Computed values

We ran r2SCAN ΔSCF on r2SCAN+rVV10 geometries on a surface Ru atom (bonded to 9 Ru, and to O of the adsorbate; 0.1 Å above the adsorbate-free surface's top heavy atom) beside intact adsorbed SiMe3(OEt) on bare Ru(0001) (coverage 0.99 per nm²) (remark: its lab check passed, but had no case like this; at best metastable, as a reacted form is lower) and found that its Ru 3d5/2 core-level binding energy relative to EF (calibrated against one experimental peak) is 279.75 eV, its Ru 3d5/2 core-level shift with respect to the substrate line is -0.25 eV, its ΔBE_initial(Ru 3d5/2) vs. substrate peak is -0.17 eV and its final-state relaxation term in BE(Ru 3d5/2) − BE(substrate Ru 3d5/2) is -0.08 eV. When a surface Ru atom (bonded to 6 Al and 4 Ru, and to O of the adsorbate; level with the adsorbate-free surface's top heavy atom) beside intact adsorbed HCOOH on clean (110)-oriented RuAl surface (adsorbate coverage of 1.00 per nm²) is calculated with RPBE ΔSCF on r2SCAN+rVV10 geometries (remark: its lab check passed, but had no case like this; its calibration, in a metal, may not carry over; at best metastable, as a reacted form is lower), the Ru 3d5/2 core-level binding energy relative to EF (calibrated against one experimental peak) is 278.69 eV.